Computed values

| crystal | symmetry | system | functional | remark | ionization energy (HSE06) [eV] | E_vac − E_CBM (HSE06, most stable face) [eV] |
|---|---|---|---|---|---|---|
| monoclinic MnCr2S4 | C2/m | (20-1) slab | HSE06, as a correction to r2SCAN+rVV10 | - | 5.88 | 4.03 |
| orthorhombic LiCdAsO4 | Cmcm | (010) slab | HSE06, as a correction to r2SCAN+rVV10 | about 1.7 eV less on a face of like energy | 9.09 | 5.09 |